Computed values

| Formula | Space group | System | Functional | Remark | Result |
|---|---|---|---|---|---|
| hexagonal lanthanum(III) oxide | P-3m1 | yttrium–zirconium complex (Y<sub>La</sub>–Zr<sub>La</sub>), minimum-energy configuration at every charge state | HSE06 | not checked against measurements | lowest eigenvalue of the elastic dipole tensor in charge state +1, with the Fermi level at the VBM (positive for lattice expansion) -12.3 eV; intermediate principal double-force moment of the defect (elastic dipole, positive = expansive), charge +1, Fermi level at the top of the valence band -11.2 eV; highest principal component of the elastic dipole tensor, P<sub>max</sub> (charge state +1, Fermi level at the valence band maximum, positive for expansion of the host) -2.9 eV |
| bare Co(0001) slab | - | C atom (bonded to H and 2 C, and to 2 Co of the surface; one of 2 alike) of intact adsorbed (benzene)(1,3-cyclohexadiene)ruthenium, surface coverage 1.19 nm⁻² | PBEsol ΔSCF on r2SCAN+rVV10 geometries | its lab check passed, but had no case like this; partly dissociated, with a bond stretched by over 18% | C 1s core-level binding energy relative to E<sub>F</sub> (calibrated against one experimental peak) 284.26 eV |
| C on O's site with added H near the interface of amorphous Al2O3 on β-Ga2O3(-201) | - | 3.4 Å into the β-Ga2O3 from interface 1 | r²SCAN | one site in one model; a metastable level in HSE06; the same calculation in HSE06 missed its lab check | Fermi-level position of the +2/+1 charge-state crossover above the β-Ga<sub>2</sub>O<sub>3</sub> VBM 1.20 eV; Fermi-level position of the +1/0 charge-state crossover above the β-Ga<sub>2</sub>O<sub>3</sub> VBM 1.84 eV; Fermi-level position of the 0/-1 charge-state crossover above the β-Ga<sub>2</sub>O<sub>3</sub> VBM 1.80 eV |
| reaction Ti(N(CH3)2)2(NH2)Cl* + H* → Ti(N(CH3)2)2(NH2)* + HCl* on N/Ti-terminated TiN(100) | - | - | rev-vdW-DF2 | the saddle is only one stage's, and another may be higher; freeing the products takes more than this barrier; DFT didn't follow the whole path; a reactant or product has no intact minimum | Ti-Cl bond length in the transition state (breaking bond) 2.44 Å; d(Cl–H) at the transition state for the incipient bond 1.56 Å; ν‡ (magnitude of the imaginary frequency, fixed slab) 479 1/cm; net charge on the adsorbate at the saddle point (Bader partitioning) -0.57 e; ZPE difference between transition state and initial state -0.12 eV |